| crystal | space group | method | softest optical mode frequency at q = 0 (negative if unstable) [cm^-1] |
|---|---|---|---|
| Hf2Cu2GaSiAs2 | #115 | DFT-HSE06 | 79.25 |